1. hexagonal SrAuSi (space group P-6m2, #187): PBEsol ΔH_f -0.67 eV per atom
2. orthorhombic TaWAs2 (space group Pmc21, #26), superlattice period 1 + 1: rSCAN (remark: doubtful: it includes the strain energy of another functional's geometry) ΔH_f -0.31 eV per atom
3. orthorhombic SrLiCuO2 (space group Imma, #74), superlattice period 1 + 1: MACE-MPA-0 (machine-learned potential) ΔH_f -1.81 eV per atom
4. monoclinic ZrSnSSe3 (space group Cm, #8): HSE06+D3(BJ) ΔH_f -0.98 eV per atom
5. trigonal Pd4TeS (space group P-3m1, #164), superlattice period 2 + 2: r²SCAN ΔH_f -0.18 eV per atom
6. CrWB8 (space group P2/m), 1 + 1 superlattice: r2SCAN+rVV10 (remark: doubtful: it includes the strain energy of another functional's geometry) ΔH_f -0.18 eV per atom
7. Au4TiCu (space group Amm2), 1 + 1 superlattice: mBEEF (remark: doubtful: it includes the strain energy of another functional's geometry) ΔH_f -0.25 eV per atom
8. Sc2AsBi (space group R-3m): r2SCAN+rVV10 (remark: doubtful: it includes the strain energy of another functional's geometry) ΔH_f -1.21 eV per atom
9. monoclinic Cd3Zn3S2Te4 (space group Pm, #6): PET-MAD-S 1.6 (machine-learned potential) ΔH_f -0.64 eV per atom
10. cubic perovskite YAlO3 (space group Pm-3m): LDA ΔH_f -3.63 eV per atom [experimental value: YAlO3 (perovskite, Pnma): formation enthalpy = -1813.4 kJ/mol (298 K)]
11. orthorhombic MgCdZn2Se4 (space group Pmm2, #25): PBEsol ΔH_f -0.76 eV per atom
12. tetragonal VIr: PET-OMat-S (machine-learned potential) ΔH_f -0.50 eV per atom
13. rhombohedral FeCoNi3 (space group R3m, #160): r²SCAN (remark: doubtful: it includes the strain energy of another functional's geometry) ΔH_f 0.00 eV per atom
14. orthorhombic HfZr2Rh3 (space group Immm, #71): OFR2 (remark: doubtful: it includes the strain energy of another functional's geometry) ΔH_f -0.86 eV per atom
15. monoclinic Al2TeSSe (space group Cc, #9): r²SCAN ΔH_f -0.91 eV per atom
16. hexagonal Zr3Ti3Sn2 (space group P-6m2, #187), superlattice period 1 + 1: optB88-vdW (remark: doubtful: it includes the strain energy of another functional's geometry) ΔH_f -0.25 eV per atom
17. W6SnPb (space group F4132), 2 + 2 superlattice: r²SCAN ΔH_f 0.61 eV per atom
18. Ba3STeSe (space group P2/m), 1 + 1 superlattice: LDA (remark: doubtful: it includes the strain energy of another functional's geometry) ΔH_f -1.99 eV per atom
19. monoclinic MgHfZr (space group P21/m, #11), superlattice period 2 + 2: MS-B86bl (remark: doubtful: it includes the strain energy of another functional's geometry) ΔH_f 0.04 eV per atom
20. trigonal Mg4ZnHgAs4 (space group P3m1, #156), superlattice period 1 + 1: WC ΔH_f -0.47 eV per atom
21. trigonal CaMg2S3 (space group P-3m1, #164): PBEsol ΔH_f -1.71 eV per atom
22. Cu4SnGeS6 (space group P1), 1 + 1 superlattice: r²SCAN (remark: doubtful: it includes the strain energy of another functional's geometry) ΔH_f -0.43 eV per atom
23. tetragonal BaSrAu2P2 (space group I-4m2, #119), superlattice period 1 + 1: SevenNet-l3i5 (machine-learned potential) ΔH_f -0.87 eV per atom
24. tetragonal dimanganese boride (space group I4/mcm, #140): PET-OMat-S (machine-learned potential) ΔH_f -0.43 eV per atom [experimental value: formation enthalpy = -91.6 kJ/mol (tetragonal, 298 K)]